Computed values

Q: What does HSE06 give for orthorhombic TiOF (Pmmn, #59)?
A: The sizes of the largest moments within atomic spheres (Ti) is 0.71 μB.

Q: What does r²SCAN give for Sr2Pd4InGe3 (P-4m2)?
A: The width of hyperbolic range is 0.00 eV and the mean interband ε2 from 800 to 2500 nm is 38.

Q: What does r²SCAN give for orthorhombic ordered Mg₀.₃₇₅Zn₀.₆₂₅ (Cmmm, #65)?
A: The mean Bader basin volume (Mg) is 6.3 Å³ and the mean Bader basin volume (Zn) is 22.7 Å³.

Q: What does r²SCAN+rVV10 give for orthorhombic Rb₂BaInSb₂ (Pmc2₁, #26)?
A: The volume is 39.0 Å³/atom.

Q: What does r²SCAN give for hexagonal Hf₃CuAl₃Si₂ (P-62m, #189)?
A: The interband ε2 (0.5 eV) is 70, the interband ε2 (0.75 eV) is 63, the interband ε2 (1 eV) is 42, the interband ε2 (1.25 eV) is 31, the interband ε2 (1.5 eV) is 27 and the interband ε2 (2 eV) is 25.

Task: estimate the r²SCAN result for trigonal Sc₃PtCu₂ (P-3m1, #164).
Answer: volume 17.2 Å³/atom

Task: estimate the r²SCAN result for orthorhombic LaIr₂P (Cmcm, #63).
Answer: states at the Fermi level per eV per atom of its element (La 5d) 0.34, states at the Fermi level per eV per atom of its element (La 4f) 0.056, states at the Fermi level per eV per atom of its element (Ir 5d) 0.27 and states at the Fermi level per eV per atom of its element (P 3p) 0.16

Task: estimate the r²SCAN+rVV10 result for RuS3Cl8 (P-1).
Answer: energy above hull 0.0 meV/atom, cohesive energy 2.71 eV/atom and density 2.73 g/cm³

Task: estimate the r²SCAN result for tetragonal La₂NiAl₁₀ (I4/mmm, #139).
Answer: absorption of a small sphere in water (400 to 700 nm) 11 μm²/μm³ and absorption of a small sphere in water (700 to 1350 nm) 3.8 μm²/μm³

Task: estimate the r²SCAN + spin-orbit coupling result for C10H21NO7 (P21).
Answer: valence spin splitting 0.00 meV and conduction spin splitting 0.00 meV

Q: What does r²SCAN give for SrCo2SbN (Cmcm)?
A: The elastic constant (C44) is 45.4 GPa, the elastic constant (C55) is 61.3 GPa and the elastic constant (C66) is 42.6 GPa.

Q: What does r²SCAN give for triclinic C₁₉H₁₄O₂S₃ (P-1, #2)?
A: The r2SCAN gap without the coupling is 2.11 eV.

Task: estimate the r²SCAN result for rhombohedral Sr₂Rh₃Ge (R-3m, #166).
Answer: reflectance (450 nm) 51 %, reflectance (550 nm) 59 %, reflectance (633 nm) 58 % and reflectance (650 nm) 58 %

Q: What does r²SCAN+rVV10 give for MnSnS4 (P2/m)?
A: The nearest neighbours (Mn–S) is 2.38 Å and the nearest neighbours (Sn–S) is 2.54 Å.

Task: estimate the r²SCAN shifted to the HSE06 gap result for monoclinic Tl₃Sc₂US₆ (C2/m, #12).
Answer: calculated onset above band gap 0.15 eV, onset of direct absorption at 10 per μm 1.19 eV, direct absorption at 589 nm 4.9 per μm and efficiency of an ideal solar cell 0.5 μm thick by direct absorption 26.2 %

Q: What does r²SCAN + spin-orbit coupling give for orthorhombic Rb₂CuBrCl₃ (Aea2, #41)?
A: The orbital moments (spins along c, Cu) is 0.029 μB, the orbital moments (spins along c, Br) is 0.001 μB, the orbital moments (spins along b, Cu) is 0.043 μB and the orbital moments (spins along b, Br) is 0.011 μB.

Task: estimate the r²SCAN+rVV10 result for tetragonal Sr₂Ag₃InSb₄ (P-4m2, #115).
Answer: volume 27.3 Å³/atom

Task: estimate the r²SCAN+rVV10 shifted to the HSE06 gap result for Cs3NbPoS3 (R3m).
Answer: refractive index at long wavelengths 2.13, electronic permittivity 4.52, refractive index at 589 nm 2.30, birefringence at long wavelengths 0.077, birefringence at 589 nm 0.152 and Abbe number 6.9

Q: What does r²SCAN give for tetragonal ordered Zr₁.₅Ti₀.₅Cu (P4/mmm, #123)?
A: The nearest neighbours (Zr–Cu) is 2.82 Å and the nearest neighbours (Zr–Ti) is 3.00 Å.

Q: What does r²SCAN give for hexagonal CaZnOSe (P6₃mc, #186)?
A: The field gradient Vzz (Se) is -3.32 ×10²¹ V/m² and the field gradient's asymmetry (Se) is 0.00.

Task: estimate the r²SCAN result for tetragonal Pt₂AgIn (P4/mmm, #123).
Answer: electrons per atom (filled shells, In 5p) 2.1 and band centre from the Fermi level (filled shells, In 5p) -4.49 eV

Q: What does r²SCAN give for tetragonal YRh₂Ge₂ (I4/mmm, #139)?
A: The electrons per atom (filled shells, Ge 4p) is 2.8 and the band centre from the Fermi level (filled shells, Ge 4p) is -4.01 eV.

Q: What does r²SCAN give for orthorhombic Ca₂LaAu₂ (Pmmn, #59)?
A: The reflectance (450 nm) is 51 %, the reflectance (550 nm) is 69 %, the reflectance (633 nm) is 66 % and the reflectance (650 nm) is 65 %.

Q: What does r²SCAN+U give for LiCoP2O7 (P1)?
A: The energy above hull is 15 meV/atom and the density is 3.49 g/cm³.